First-principles data

GGA-PBEsol predicts that Sn_S in PtS (space group P42/mmc) (1 out of 16) (remark: doubtful: the moment doesn't fit the electron count, so bands are partly filled on this k-mesh) has a net spin moment of the cell of 0.838 μB and a largest spin moment on one atom of 0.066 μB. r²SCAN predicts that v_Ca^× in Sr2CaMoN4 (space group Pmn21) (32-atom simulation cell) has a net spin moment of the cell of 2 μB and a largest spin moment on one atom of 0.362 μB. r²SCAN gives Li_i^× in HMnNiO3 (space group Cmc21) (24-atom simulation cell) (remark: doubtful) a net spin moment of the cell of 0.118 μB and a largest spin moment on one atom of 3.792 μB. GGA-PBEsol predicts that Co_Cu (site 1 of 2) in kesterite-type Cu2ZnSnSe4 (1 out of 8) (remark: doubtful: the moment doesn't fit the electron count, so bands are partly filled on this k-mesh) has a net spin moment of the cell of 2.37 μB and a largest spin moment on one atom of 1.785 μB. EV93 predicts that Bi_Zn (site 2 of 2) in wurtzite-derived Zn3WN4 (1 out of 12) has a net spin moment of the cell of 0.998 μB and a largest spin moment on one atom of 0.253 μB. r2SCAN+rVV10 predicts that Cl_i^× in FeWO4Cl (space group P4/nmm) (28-atom simulation cell) (remark: not the ground state) has a net spin moment of the cell of 19 μB and a largest spin moment on one atom of 3.954 μB. HSE gives a neutral Cd vacancy (site 1 of 2) in CdO (space group P63mc) (32-atom cell) (remark: doubtful) a net spin moment of the cell of 2 μB. optPBE-vdW predicts that Te_I (site 3 of 3) in W2O3I4 (space group P-1) (1 out of 16) (remark: doubtful: the moment doesn't fit the electron count, so bands are partly filled on this k-mesh) has a net spin moment of the cell of 0.654 μB and a largest spin moment on one atom of 0.102 μB.